Simulation summary

| Crystal | Space group | Case | Method | Remark | Result |
|---|---|---|---|---|---|
| B on the Si site at the coincidence interface between tetragonal MoSi2(110) and Ta-terminated TaN(0001) in the WC structure | - | Γ = 1/0.71 atoms/nm², 4:9 interface supercell, twisted by 0.1°, TaN lattice strained 2.8% and 2.5% | PBEsol | not checked against measurements; an idealized interface, with no sites tried inside the TaN | segregation energy at the most stable site, relative to a substitutional site in bulk MoSi2 (negative = favorable segregation) -1.04 eV |
| cleavage of the SiCl3CH2–SiCl3 bond in gas-phase CH2(SiCl3)2 | - | parent molecule: bis(trichlorosilyl)methane | r2SCAN-D4//ωB97X-D3(BJ) | not checked against measurements | 0 K bond dissociation energy 3.59 eV |
| gas-phase electron-impact dissociative ionization e + RhOI → RhO⁺ + I + 2e | - | - | PBE0-D3(BJ)//ωB97X-D3(BJ) | not checked against measurements | Eth (thermochemical, 0 K) 11.07 eV |
| S at the Rh/β-Si3N4 coincidence phase boundary, (111) plane of Rh against (0001) plane of β-Si3N4 | - | substitution at the most compressed Rh site, coverage one solute per 1.56 nm², 25 and 3 surface cells matched, relative rotation 30°, Si3N4 strained 2% and 2% | r2SCAN | not checked against measurements; an idealized interface, with no sites tried inside the Si3N4; the solute relaxes over 1 Å off that site | segregation energy relative to a substitutional site in bulk Rh (negative = favorable segregation) -0.81 eV |
| gas-phase dissociation FeCpH(CO)2 → FeCpH(CO) + CO | - | - | B2GP-PLYP-D3(BJ)//ωB97X-D3(BJ) | not checked against measurements | 0 K bond dissociation energy 2.70 eV |
| a free-standing (100) film of 6 cation layers cut from tetragonal (P42/nmc) ZrO2 | - | indexed on a 3.6 × 3.6 × 5.2 Å cell, bare | r2SCAN+rVV10 | not checked against measurements; the film left that phase as it relaxed, and what it became depends on the search | surface excess energy per unit area relative to the parent crystal, averaged over both sides 1.527 J m⁻²; total energy relative to the bulk m-phase (P21/c) 655.1 meV per cation; absolute difference in E_vac between the top and bottom surfaces 0.00 eV |
| the gas-phase dissociative electron attachment e⁻ + AlCl2(NCO) → AlCl(NCO)⁻ + Cl | - | - | r2SCAN-D4//ωB97X-D3(BJ) | not checked against measurements | Eth (thermochemical, 0 K) 2.82 eV |
| single Cu adatom at a close-packed step on Cu(100) with Zn in every other edge site | - | - | RPBE | the same calculation in r2SCAN+rVV10 missed its lab check on barriers; the added element's arrangement is assumed | terrace hopping barrier, upper terrace 0.510 eV; step-edge diffusion barrier (hopping along the step's foot) 0.326 eV; energy barrier for an adatom at the upper step edge to hop down to the lower terrace 0.648 eV; EES (hopping), descent saddle relative to terrace saddle 0.207 eV; interlayer diffusion barrier by the exchange (push-out) mechanism, from the upper step edge 0.338 eV; additional step-edge barrier for exchange descent, taken as descent saddle energy minus terrace saddle energy -0.103 eV |
| splitting of chemisorbed CH2N into adsorbed CH2 and a nitrogen adatom on Si-terminated TaSi2(10-12) | - | - | RPBE//rev-vdW-DF2 | the surface itself rearranges | forward barrier Ea,fwd, referenced to the adsorbed reactant 0.89 eV |
| zircon-type ZrSiO4 | - | O vacancy adjacent to a Zr vacancy (V_{O}–V_{Zr}), q = -2 | r2SCAN | - | Bader charge of one O atom 2.3 Å from the defect center -1.43 e; average partial charge from Bader analysis of 2 oxygen atoms 2.5 Å away from the defect center -1.45 e; average partial charge from Bader analysis of 2 oxygen atoms 2.6 Å away from the defect center -1.46 e; Bader charge of one Zr atom 2.9 Å from the defect center 2.73 e; Bader charge of one Si atom 3.0 Å from the defect center 3.20 e; Bader charge of one O atom 3.2 Å from the defect center -1.43 e |
| gas-phase reaction between SiH2(CH3)2 and SiH2 yielding the insertion product CH3SiH(CH3)SiH3 | - | - | ωB97X-D3(BJ) | - | reacting Si-H bond length in reactant 1 1.49 Å; first-reactant Mayer bond order for the Si–H bond that undergoes reaction 0.95; atomic charge of Si in the first reactant from Hirshfeld population analysis 0.34 e |
| otherwise H-covered Si(110) | - | band of the Si-H stretch of SiH bonded to three Si (2 modes per cell) at the reacting site after the step Si2H6(g) → SiH3* + SiH3* (at two bonded surface atoms (bare Ge and bare Ge)), 1.3 nm² cell | rev-vdW-DF2 | not checked against measurements; the product may have lower forms | infrared band strength per cell for out-of-plane polarisation 14 km/mol |
| gaseous SrCl | - | name: strontium monochloride | ωB97M-V//ωB97X-D3(BJ) | - | energy change of the cation on relaxation from the neutral geometry -0.04 eV; ΔE_relax (anion, neutral geometry → anion geometry) -0.06 eV |
| ZB indium phosphide | - | Pd interstitial defect (Pd_{i}), at the chemical-potential limit giving the lowest formation energy, Δμ(Pd) = -0.83 eV (elemental reference) | r2SCAN+rVV10 with HSE06 band edges | a lower state may be missing; not converged with the cell's size; not checked against measurements | E_f(q = +2, EF = E_VBM) 1.54 eV |
| erbium-doped ZrO2 in the polar Pca2_1 phase, Er on 6.25% of cation sites with compensating V_O on 1.56% of O sites | - | stress-free, single Zr30Er2O63 special quasirandom structure, collective polarization reversal through the nonpolar tetragonal intermediate | LDA | not checked against measurements | polarisation switching barrier 25.9 meV per formula unit; energy difference between the reversed and initial states at fixed dopant positions 11.1 meV per formula unit; half the switched polarization along c 50.6 μC/cm² |
| single tantalum atom substituted into the titanium lattice 2.2 Å beneath the (0001) face | - | - | rev-vdW-DF2 | this method missed its lab check on pure metals; magnetic, but relaxed without spin | Ta_Ti defect formation energy with chemical potentials from solid Ta and solid Ti 0.30 eV |
| amorphous In-Ga oxide (In:Ga = 1:5) | - | Ga atom (bonded to 4 O at 1.80 to 1.91 Å), defect-free, quenched sample 2 | r2SCAN | such values missed their lab check; a learned potential made the glass | gallium-71 quadrupolar coupling C_Q 16.0 MHz; electric-field-gradient (EFG) asymmetry η 0.39 |
| the gas-phase reaction SiCl3(CH2CH2CH3) + Si(NH2)4 → Si(NH2)3(NHSiCl2(CH2CH2CH3)) + HCl | - | second reactant: a molecular model of an amino group; surface modeled: silicon nitride | ωB97X-D3(BJ) | - | entropy of reaction at 298 K and 1 bar -24.9 J/(mol K); change in zero-point energy on reaction -9.6 kJ mol⁻¹ |
| wurtzite GaN | P63mc | Sn on Ga's site next to interstitial F, charge 0, atom: Sn with 1 F at 2.04 Å and 4 N at 2.06 to 2.10 Å, part of the defect | r2SCAN ΔSCF | such values missed their lab check, which had only other elements | Sn 3d BE shift referenced to the tin-on-gallium defect with charge +1 -0.61 eV; initial-state term of ΔEB(Sn 3d) (reference: Sn on the Ga site, defect charge +1) -0.66 eV; final-state screening term in ΔEB(Sn 3d) relative to Sn_Ga(q = +1) 0.05 eV |
| beta-silicon nitride | - | C interstitial defect (C_{i}), charge -1, Cs symmetry, atom: the defect's C, with 1 N and 3 Si as neighbours | RPBE at r2SCAN's lattice | - | largest wavenumber from the one-atom partial Hessian (rest of the lattice frozen) 896 1/cm |
| interstitial O2 molecule in 3:1:2 amorphous In-Ga-Zn oxide (ratio In:Ga:Zn) | - | site: beside a void, species at charge 0: triplet O2, metal bonds: In at 2.59 Å for one O and none for the other, Fermi level: CBM, reference: O2 gas | HISS | a learned potential made the glass; not checked against measurements, and a related check on crystals missed; without dispersion; one site in one model | defect formation energy, q = 0 1.11 eV; defect formation energy, q = -1 0.20 eV; defect formation energy, q = -2 -0.24 eV |
| a-InGaZnO (In:Ga:Zn = 1:3:2) | - | O atom (neighbours Ga at 1.85 Å (which has 4 O), Ga at 1.93 Å (4 O), Zn at 1.97 Å (4 O); 3.58 Å from the defect) at an O vacancy holding one H (charge -1; as H on metal; the missing O was bonded to 2 In and 1 Ga; nearest metals Ga at 1.8 Å, In at 1.8 Å, In at 2.0 Å, Ga at 3.2 Å and Ga at 3.2 Å) | HSE06 ΔSCF on r2SCAN geometries | not checked against measurements; a learned potential made the glass; it may ionize in a larger cell; metals trap two of the electrons, and in HSE06 such forms are almost never as stable as charge +1; without the cell's charged background, about 0.2 eV higher per unit of positive charge | O 1s core-level binding energy shift relative to the O average in the defect-free film 0.02 eV |
| Si-terminated CoSi2(111) with an adlayer of OH | - | lateral cell area: 1.12 nm² | optB88-vdW//rev-vdW-DF2 | not checked against measurements; the surface itself rearranges; may be far too high, as forms that rebuild the surface were set aside | E_f per adsorbate at 17.9 nm⁻² (average, referenced to H2O(g) and H2(g)) -0.84 eV |
| the gas-phase dissociative ionization e⁻ + Si(NMe2)3 → Si(NMe2)2⁺ + NMe2 + 2 e⁻ | - | - | B2GP-PLYP-D3(BJ)//ωB97X-D3(BJ) | not checked against measurements | Eth (thermochemical, 0 K) 9.40 eV |
| a-HfO2 (6.7 OH/nm²) | - | (cyclopentadienyl)tris(dimethylamido)hafnium adsorbed on a full inhibitor layer of methanesulfonic acid (bound by MeSO3H + OH* → CH3SO3* + H2O; 4.2 per nm²), slab cell with a surface area of 1.19 nm² | optB88-vdW//r2SCAN+rVV10 | not checked against measurements; one patch of a glass that a learned potential made | molecular ΔE_ads (negative for binding) -0.99 eV |
| (101)-oriented α-cristobalite SiO2 with a single-silanol surface concentration of 4.9 × 10¹⁴ cm⁻² | - | C atom (in C9H22N3, which has no bond to the surface; bonded to 3 H and C; one of 4 alike) of reacted N,N'-diisopropyl-N'',N''-dimethylguanidine (turned into C9H22N3 (with H from the slab, with no bond to the surface)), adsorbed at a surface density of 0.61 × 10¹⁴ per cm² | HSE06 ΔSCF on r2SCAN+rVV10 geometries | its lab check passed, but had no case like this; other products may be lower | binding energy Eb of the carbon 1s level with respect to the vacuum level of the surface without adsorbates (calibrated to one measured line) 290.88 eV |
| amorphous In-Zn oxide (In:Zn = 5:1) | - | O atom (bonded to 3 In and 1 Zn; 3.29 Å from the defect) at an O vacancy holding two H (charge +2; as one H on metal and a hydroxyl; the missing O was bonded to 3 In; nearest metals In at 2.1 Å, In at 2.1 Å, In at 2.3 Å, In at 3.4 Å and In at 3.6 Å) | LAK on r2SCAN geometries | such values missed their lab check; a learned potential made the glass; includes a lasting rearrangement of the glass | electric quadrupole coupling constant C_Q of the O-17 nucleus 3.57 MHz |
| hexagonal boron nitride | - | C interstitial defect (C_{i}) | r2SCAN+rVV10 with HSE06 band edges | a lower state may be missing; such peaks were too low in GaN | luminescence peak if a centre of charge 0 captures an electron radiatively 2.83 eV |
| dissociation of adsorbed CH3C into CH2C* and H* on Si-terminated t-WSi2(112) (tetragonal) | - | - | r2SCAN+rVV10//rev-vdW-DF2 | not checked against measurements; the surface itself rearranges | reaction energy at infinite separation of the adsorbed species 0.09 eV |
| amorphous Al2O3 with 7.2 OH per nm² | - | reaction O-H* + PCl3 → O-PCl2* + HCl, 1.11 nm² cell | HSE06-D3(BJ)//r2SCAN+rVV10 | r2SCAN+rVV10 missed its lab check on barriers; a lower path may exist; includes a surface proton's move; one patch of a glass that a learned potential made; other bonds change too; the slab has a lower form | Ea from the adsorbed state 0.85 eV |
| initially clean RuAl(110) after adsorption of 4.0 S atoms per nm² | - | removal of one surface atom as Ru(g), A = 1.00 nm² per surface cell | r2SCAN+rVV10 | not checked against measurements; an upper bound; r2SCAN+rVV10's magnetism here may be an artefact | E_removal (easiest site found, any ligands from the surface) 7.95 eV |
| gaseous CuH(dmap)⁺ | - | singlet, rearranged, cation of: (1-dimethylamino-2-propoxo)hydridocopper | ωB97X-D3(BJ) | - | zero-point energy correction 5.064 eV |